Calculated properties

According to RPBE, beta-lithium sulphate (P2_1/c) (-1% uniaxial strain along [010]) has an energy relative to the unstrained cell of 0.197 meV/atom and a uniaxial stress, positive in tension of -0.500 GPa. According to GFN1-xTB (tight binding), trigonal Mo2SSe3 (P3m1) (-0.75% biaxial strain in the (0001) plane) (remark: doubtful: it relaxed to a cell whose proportions differ from the given one's by over 8%) has an energy relative to the unstrained cell of 1.206 meV/atom and a mean in-plane stress, positive in tension of -1.285 GPa. According to r²SCAN, α-copper indium diselenide (-1% uniaxial strain along [001]) has an energy relative to the unstrained cell of 0.296 meV/atom and a uniaxial stress, positive in tension of -0.381 GPa. According to EAM (force field), rhombohedral CoNi2Cu (R3m) (-2.4% uniaxial strain along [11-20]) has an energy relative to the unstrained cell of 4.635 meV/atom and a uniaxial stress, positive in tension of -5.770 GPa.